DFT results

HSE06//r2SCAN+rVV10 gives amorphous HfO₂ with 7.5 S-for-O substitutions per nm² on its originally clean surface (cell area 1.20 nm²) (remark: a rebuilt layer, which a real surface needn't reach; one patch of a glass that a learned potential made; the slab may be too thin) a change in vacuum level on surface modification, aligned to the potential in the slab interior of 1.12 eV.